DFT results

rhombohedral ordered Mg0.5Zn0.375Hg0.125F (R-3m)
functional: PET-MAD-S 1.6 (machine-learned potential)
remark: doubtful: the cell and its end members may not have kept one structure
mixing energy relative to MgHgF2 and MgZnF2 in the R-3m structure: -0.506 meV atom⁻¹